{"formula": "BSiAsN4", "sg": "R3", "case": "fixed BSiPN4 cell", "xc": "HSE06", "avg. NN distance rNN [angstrom]": 1.480, "As-site bond length averaged over the 4 nearest neighbours [angstrom]": 1.714}
{"formula": "Y2MnS4", "sg": "Fd-3m", "case": "uniaxial strain ∥ [001]: +3%", "xc": "LDA", "volume [Å³/atom]": 22.6}
{"formula": "Cd3SbI3", "sg": "Pm", "xc": "PBEsol", "B0 [GPa]": 13}
{"formula": "KInBiH", "sg": "P3m1", "xc": "PET-OMat-S (machine-learned potential)", "second-order elastic constant C44 [GPa]": 11.24, "Poisson's ratio (Hill)": 0.205, "aggregate compressional wave velocity VP [km/s]": 2.841, "isotropic aggregate VS [km/s]": 1.730, "θD^el [K]": 181.8}
{"formula": "In2Al5Sb6As", "sg": "R3m", "case": "-4.5% (0001) biaxial strain, out-of-plane dimension fixed", "xc": "PET-MAD-S 1.6 (machine-learned potential)", "E_strained − E_unstrained [meV per atom]": 49.28, "average in-plane normal stress (+ tensile, − compressive) [GPa]": -6.430}
{"formula": "ScGe2SbTe5", "sg": "P3m1", "xc": "LDA", "electron effective mass [m₀]": 0.21}
{"formula": "HfTi2PtSe8", "sg": "P2/m", "case": "+1.2% shear strain between [100] and [010]", "xc": "LDA", "calculated VBM–CBM gap [eV]": 0.00}
{"formula": "PtNb2S6", "sg": "C2/m", "case": "+2.4% biaxial strain in the (001) plane, other dimensions held", "xc": "r2SCAN+D3(BJ)", "avg. NN distance rNN [angstrom]": 2.405, "min. Nb–1NN distance [angstrom]": 2.495, "longest Nb–X distance (X = first-shell neighbor) [angstrom]": 2.606}
{"formula": "LiAcFeH6", "sg": "P3m1", "case": "uniaxial [0001] strain of -1.5%, laterally clamped", "xc": "r2SCAN", "calculated Eg (direct) [eV]": 1.101}
{"formula": "TiNi2Si6", "sg": "P-3m1", "xc": "vdW-DF-C09", "remark": "doubtful: it includes the strain energy of another functional's geometry", "formation energy per atom [eV per atom]": -0.35}
{"formula": "TaNb3Co8Al4", "sg": "Pm-3m", "xc": "PBEsol", "total magnetic moment per atom [μB/atom]": 0.50}
{"formula": "SrCoF4", "sg": "Cmcm", "xc": "PBEsol", "formation energy per atom [eV per atom]": -2.72}
{"formula": "Y6CoBiSb", "sg": "P-6", "case": "+1% biaxial strain in the (10-10) plane", "xc": "PBEsol", "volume [Å³/atom]": 26.4}
{"formula": "CuAgAl2S2Te2", "sg": "C2", "case": "P1 order with 50% unlike pairs", "xc": "PBEsol+D3(BJ)", "remark": "doubtful", "mh* (harmonic average over directions) [m₀]": 0.526}
{"formula": "Ba2GaNbO6", "sg": "P4/mmm", "case": "-2.4% uniaxial strain along [100]", "xc": "LDA", "volume [Å³/atom]": 12.7}
{"formula": "MnN2Se2", "sg": "P-3m1", "xc": "PBEsol+DMFT", "long-time d-shell moment in the paramagnet (maximum over sites) [Bohr magnetons]": 3.319, "largest instantaneous d-electron local moment [Bohr magnetons]": 3.544}